Simulation summary

With r2SCAN, we obtain for an interstitial B atom in amorphous Ta–O (28.6 at.% Ta and 71.4 at.% O) (site average) (remark: the same calculation in HSE06 failed its lab check; a learned potential made the glass) a transition level above valence band (+3/+2) of 3.38 eV, a transition level above valence band (+2/+1) of 3.41 eV and a transition level above valence band (+3/+1) of 3.40 eV. Calculations on amorphous Ta0.4Zr0.4Ge0.2O2.2 with r²SCAN+rVV10 (remark: a learned potential made the glass) yield a density of 6.280 g/cm³, a Young's modulus of 100.030 GPa, a mean coordination of the cations of 5.783, a mean bond length of 2.016 Å and a formation energy of -3.015 eV/atom. Calculations on amorphous In0.18Sb0.06Se0.76 with r²SCAN+rVV10 (remark: a learned potential made the glass) yield a mean Born charge (In) of 3.07 e, a mean Born charge (Sb) of 3.19 e and a mean Born charge (Se) of -0.98 e. Calculations on amorphous Sn58Ga22Al20 oxide with r²SCAN+rVV10 (remark: a learned potential made the glass; this method failed its lab check; its conductivities tend to be low) yield a Allen-Feldman thermal conductivity (600 K) of 0.990 W/(m K). Calculations on amorphous Zr0.51Hf0.35Zn0.14O1.86 with r2SCAN (remark: a learned potential made the glass) yield a static dielectric constant of 20.344. With r²SCAN+rVV10, we obtain for amorphous Zn34In30Zr25Ga11 oxide (remark: a learned potential made the glass; this method failed its lab check; its conductivities tend to be low) a Allen-Feldman thermal conductivity at 300 K of 0.853 W/(m K) and a thermal diffusivity at 300 K of 0.331 mm²/s. With r²SCAN with HSE06's shift, we obtain for amorphous Hf0.52Y0.48O1.76 (remark: a learned potential made the glass) a theoretical Tauc gap of 5.538 eV and a refractive index at 633 nm of 2.048. Calculations on Cl replacing O in amorphous Al–N–O (42.9 at.% Al, 14.3 at.% N and 42.9 at.% O) (site average) with r2SCAN (remark: the same calculation in HSE06 failed its lab check in oxides; a learned potential made the glass) yield a transition level above valence band (+1/0) of 3.66 eV, a transition level above valence band (0/-1) of 3.52 eV and a transition level above valence band (+1/-1) of 3.59 eV. Calculations on amorphous In0.37Hf0.25Ga0.2Zn0.18O1.535 with r²SCAN+rVV10 (remark: a learned potential made the glass; this method failed its lab check; its conductivities tend to be low) yield a Allen-Feldman thermal conductivity (600 K) of 0.886 W/(m K). Calculations on amorphous Ti57Zr23Pb20 oxide with r²SCAN+rVV10 (remark: a learned potential made the glass) yield an electronic dielectric constant of 5.17 and a static dielectric constant of 27.2. Calculations on amorphous B-N-C-H (39 at.% N, 8 at.% C and 5 at.% H, balance B, mass density 3.013 g cm⁻³) with r²SCAN+rVV10 (remark: a learned potential made the glass; the glass is under strong stress) yield a pressure of 11.6 GPa. With r2SCAN, we obtain for amorphous Co0.7B0.06P0.17C0.07 (remark: a learned potential made the glass; this method failed its lab check) a vibrational thermal conductivity at 300 K of 0.84 W/(m K).